First-principles data

According to PBE+U, CaMg2Mn2O7 in Cmc21 has a largest spin moment on one atom of 3.150 μB. At the r2SCAN level, MnLi2F5 in No. 15 shows a largest spin moment on one atom of 3.740 μB. According to PBEsol, monoclinic Gd2O3 in C2/m (-3.6% biaxial strain in the (001) plane, other dimensions held) has a largest spin moment on one atom of 6.776 μB, an energy relative to the unstrained cell of 44.46 meV/atom and a mean in-plane stress, positive in tension of -14.55 GPa. At the PBE level, Sn4MnLa2 in No. 65 shows a largest spin moment on one atom of 3.880 μB. According to PBE+U, orthorhombic AlGdO3 has a largest spin moment on one atom of 6.840 μB. When AlGdO3 (Pnma) is measured, the ordered moment is 6.1 μB (for Gd, below 0.83 of the Néel temperature, neutron diffraction). According to PBE+U, SrInMnO4 in Pnma has a largest spin moment on one atom of 2.170 μB. At the HSE06 level, Ga2La3Eu3O10 in No. 42 shows a largest spin moment on one atom of 6.654 μB. At the r2SCAN level, NiCd7O8 in No. 8 shows a largest spin moment on one atom of 1.690 μB. According to PBEsol, VTiBa2S6 in No. 164 ((0001) plane strained biaxially by -2%) has a largest spin moment on one atom of 0.357 μB. At the PBE level, V2Zr3Ge3 in No. 193 shows a largest spin moment on one atom of 0.000 μB. According to r2SCAN, TiNi3Rb2F12 in No. 166 has a largest spin moment on one atom of 1.760 μB. At the PBE+U level, FeNaKF4 in No. 107 shows a largest spin moment on one atom of 3.621 μB. According to PBEsol, Cr2CuNaF8 in No. 71 has a largest spin moment on one atom of 2.406 μB, a density of states within about 0.4 eV of the Fermi level of 0.251 states/eV per atom and a spin polarisation near the Fermi level of 74.41 %. At the LDA level, PtMnSr2O6 in No. 123 (remark: doubtful) shows a largest spin moment on one atom of 2.521 μB. According to r2SCAN, Ni3Ti5Li4O16 in No. 8 has a largest spin moment on one atom of 1.620 μB. At the r2SCAN level, Fe6Cd4O13 in No. 42 shows a largest spin moment on one atom of 3.970 μB. According to r2SCAN, dolomite-type CoCaC2O6 has a largest spin moment on one atom of 2.720 μB. According to PBE, InCr2LiF8 in No. 97 ((001) plane strained biaxially by -1.2%) has a largest spin moment on one atom of 3.661 μB, an energy relative to the unstrained cell of 1.957 meV/atom and a mean in-plane stress, positive in tension of -1.594 GPa. At the PBEsol level, MnHfBa2O6 in No. 123 (remark: not the ground state) shows a largest spin moment on one atom of 2.878 μB. According to r2SCAN, MnLi4TeO6 in No. 5 has a largest spin moment on one atom of 4.510 μB. According to LDA (VWN)+U, a nanosheet of CoCl2 (+2% uniaxial strain along the shortest lattice vector) has a largest spin moment on one atom of 2.664 μB. At the PBEsol level, BiFeSrBaO6 in No. 216 (+0.5% strain applied along the [110] axis) (remark: not the ground state) shows a largest spin moment on one atom of 2.278 μB, an energy relative to the unstrained cell of -0.450 meV/atom and a uniaxial stress, positive in tension of -0.543 GPa. According to PBE, HgVLu in No. 42 ((010) plane strained biaxially by -2%) has a largest spin moment on one atom of 2.536 μB. At the LDA+U level, rhodochrosite (MnCO3) in No. 167 shows a largest spin moment on one atom of 4.605 μB. When it is measured, the ordered moment is 5 μB (calcite, for Mn). At the r2SCAN level, Mg2MnV2O8 in C2/c shows a largest spin moment on one atom of 4.410 μB. According to r2SCAN, Mn2RuSr3O9 in No. 194 has a largest spin moment on one atom of 3.140 μB. At the PBE level, Pd3Fe20As6 in No. 225 shows a largest spin moment on one atom of 2.500 μB. According to PBE+U, BaMn2As2O8 in R-3 has a largest spin moment on one atom of 4.600 μB. At the HSE06 level, VLi2Se2 in No. 115 (FM ordering) shows a largest spin moment on one atom of 2.609 μB. According to PBE, NiFeAs8 in No. 15 has a largest spin moment on one atom of 0.000 μB. At the rSCAN level, Ba2TiRuO6 in P4/mmm (+1% biaxial strain in the (100) plane) (remark: doubtful) shows a largest spin moment on one atom of 1.414 μB. At the PBE level, Ni12Lu2P7 in No. 174 shows a largest spin moment on one atom of 0.000 μB.